DFT results

[r2SCAN with semicore states] amorphous InGaZnO4 of low density (4.75 g/cm³), Ga atom (bonded to 4 O at 1.81 to 1.90 Å) (the higher in coupling of 2 such), defect-free, quenched sample 6 (remark: such values missed their lab check; a learned potential made the glass): ⁷¹Ga C_Q = 20.1 MHz